Simulation summary

ωB97M-V/SMD//B3LYP-D4 gives the first transition state in the aqueous cleavage of the Si-H bond of Si(AsH2)(SiH3)(OH)-H (a cluster model of silicon with arsenic) by HF (3 further explicit waters, etchant at 1 mol/L, associative path; at this point: Si-F forms and H transfer) a Si-H Wiberg bond order (bond to the leaving group) of 0.89, an intrinsic atomic orbital charge on the central Si of 0.88 e, an intrinsic atomic orbital charge on the leaving H of -0.17 e and a Si-F Wiberg bond order (forming bond) of 0.19.
LAK on r2SCAN geometries predicts that an O atom (bonded to 3 Ga at 1.88 to 1.94 Å) in amorphous ternary oxide containing gallium and zinc in a mole ratio of 2 to 1 (defect-free, melt-quenched sample 2) (remark: such values missed their lab check; a learned potential made the glass) has a quadrupole coupling C_Q of ¹⁷O of 5.56 MHz.
RPBE//r2SCAN+rVV10 predicts that O-covered Cu(110) at a coverage of 5.6 O atoms/nm², starting from the clean surface (cell area 0.72 nm²) (remark: a rebuilt layer, which a real surface needn't reach; r2SCAN+rVV10 missed its lab check on level shifts) has a work function of 4.46 eV and a change in work function from the unmodified surface of 0.17 eV.
DFT-r2SCAN gives Co2YB2 in I4/mmm a lattice constant a of 3.531 Å and a lattice constant c of 9.423 Å. In the lab, it shows a = 3.562, c = 9.346 Å (body-centred tetragonal, polycrystal, XRD Rietveld refinement).
r2SCAN+rVV10 predicts that a surface Ru atom (bonded to O and 9 Ru, and to Br of the adsorbate; 1.1 Å below the adsorbate-free surface's top heavy atom; one of 3 alike) beside reacted HBr (split into Br (on Ru) and H (on Ru)) on O-precovered Ru(0001) (0.25 ML, hcp sites, 2×2) (at a coverage of 0.99/nm²) (remark: other products may be lower) has a bond length Ru-O of 2.02 Å, a shortest bond length Ru-Ru of 2.59 Å, a longest bond length Ru-Ru of 2.83 Å and a bond length Ru-Br (to the adsorbate) of 2.60 Å.
ωB97M-V/C-PCM//B3LYP-D4 gives acid hydrolysis of the Si–N bond of Si(NH2)2-NH in the Si(NH2)2NH(SiH2NH)2 ring (silicon nitride cluster model) with H3O⁺ in aqueous solution (associative pathway, 3 additional explicit waters, etchant concentration 1 mol/L) (remark: this method missed its lab check) a Gibbs energy of the reactant complex relative to the separated reactants (25 °C) of -21.4 kJ/mol, a Gibbs energy of the first transition state relative to the separated reactants (Si-O forms, 25 °C) of 1.6 kJ/mol, a Gibbs energy of the first intermediate relative to the separated reactants (adduct, 25 °C) of -9.5 kJ/mol, a Gibbs energy of the second transition state relative to the separated reactants (2 H transfers, 25 °C) of 17.9 kJ/mol, a Gibbs energy of the second intermediate relative to the separated reactants (adduct, 25 °C) of -17.2 kJ/mol and a Gibbs energy of the third transition state relative to the separated reactants (2 H transfers, 25 °C) of 11.3 kJ/mol.
PBE0-D3(BJ) on r2SCAN+rVV10 geometries gives one Xe atom in CH2-bridged OSG (SiCOH) with CH2 at 25% of the bridging sites (modeled as Si32C16O48H32) (at the bottleneck of one simulation cell, in a ring of 10 Si, 3 C and 7 O atoms, centered 1.27 Å from the nearest atom of the unperturbed glass, shortest contact Xe–H 2.57 Å) (remark: not checked against measurements; the glass is a bond-switching model) a barrier to permeation (highest point of the easiest path through the glass, relative to the free gas) of 1.83 eV and a barrier to diffusion (highest point of the easiest path through the glass, relative to the lowest site) of 2.25 eV.
PBEsol ΔSCF on r2SCAN+rVV10 geometries predicts that a C atom (in C7H12NOZr; bonded to H, 2 C and Zr; one of 5 alike) of the adsorbed product of the step O-Zr(C5H5)(NMe2)2* + H2O → O-Zr(C5H5)(NMe2)(OH)* + HNMe2 (earlier: ZrCp(NMe2)3 binds at O-H and loses NMe2 as HNMe2) on hydroxylated monoclinic ZrO2(-111) surface (4.5 bridging OH/nm²) (at a coverage of 0.75/nm²) (remark: its lab check passed, but had no case like this; the product may have lower forms) has a core-level C 1s binding energy (from the vacuum level of the adsorbate-free surface, calibrated to one measured line) of 289.52 eV.
r2SCAN-D4//PBE0-D3(BJ) gives the gas-phase reaction IrCp(CO)(N2) → IrCp(CO) + N2 (remark: not checked against measurements; a ground state's spin is unsure) a bond dissociation enthalpy at 298 K of 143.7 kJ/mol.
r2SCAN ΔSCF predicts that Y_Si in α-quartz SiO2 in P3_221 (charge -1, atom: O with 1 Si at 1.57 Å and 1 Y at 2.09 Å, 2.1 Å from the defect) (remark: such values missed their lab check) has a core-level O 1s binding-energy shift (relative to the perfect crystal) of -2.93 eV, an initial-state part of the O 1s shift (relative to the perfect crystal) of -2.44 eV and a final-state (screening) part of the O 1s shift (relative to the perfect crystal) of -0.49 eV.
DFT-HSE06 gives Se-site CO substitutional in a freestanding trigonal-prismatic (2H) WSe2 monolayer a most stable charge with Fermi level in mid gap of 0.00 e, a highest stable charge of 0.00 e and a lowest stable charge of -1 e.
HSE06 + transition-state theory with a kT/h prefactor gives a Si dangling bond (backed by two O and one Ge) near the interface of SiO2 on Ge(001) (1.1 Å into the amorphous SiO2 from interface 2, total charge +1, reaction: Si-H + H on an anion → bare Si + H2) (remark: one path at one site in one model; the bonds that change differ from those named; the reactants have a lower arrangement; this method missed its lab check) a log10 of the zero-point-corrected forward rate per second (at 125 °C) of 6.8 and a log10 of the zero-point-corrected forward rate per second (at 400 °C) of 9.5.
HISS gives an O vacancy near the interface of amorphous Al2O3 on amorphous InGaZn4O7 (1.9 Å into the amorphous Al2O3 from interface 1, at a site bonded to 4 Al) (remark: one site in one model; shallow levels aren't counted; a lower structure may be missing) a stable charge across the gap of amorphous InGaZn4O7 of 2 e.
HSE06 ΔSCF on r2SCAN+rVV10 geometries gives an N atom (bonded to 2 C, and to Hf of the surface) of intact adsorbed pyridine on bare monoclinic HfO2(001) (coverage 0.95 per nm²) (remark: its lab check passed, but had no case like this; the surface is metastable, as it has a lower form; a bond of the surface opens) a core-level N 1s binding energy (from the vacuum level of the adsorbate-free surface, calibrated to one measured line) of 405.87 eV.
LAK gives MgZn2-type Au2K (relaxed using the r2SCAN functional) a product ρλ of resistivity and mean free path (constant mean free path, along a) of 19.8 ×10⁻¹⁶ Ω m², a product ρλ of resistivity and mean free path (constant mean free path, along c) of 21.2 ×10⁻¹⁶ Ω m² and a product ρλ of resistivity and mean free path (constant mean free path, from the conductivity's mean over directions) of 20.2 ×10⁻¹⁶ Ω m².
r2SCAN+rVV10//rev-vdW-DF2 gives RuO4 adsorbed on Al-terminated RuAl(100) precovered with 22.3 Ru per nm² (A = 1.07 nm²) (remark: the same calculation in rev-vdW-DF2 missed its lab check on clean surfaces; the program warned about an electronic state; it may split as it lands; the layer is metastable) an adsorption energy (negative if bound) of -9.05 eV.